Simulation summary

Compound	Symmetry	Method	net magnetic moment μ [μ_B/atom]
magnesium telluride	Cmc2<sub>1</sub>	r2SCAN+rVV10	0.00
GaHgTe<sub>2</sub>I	Cm	r2SCAN+rVV10	0.00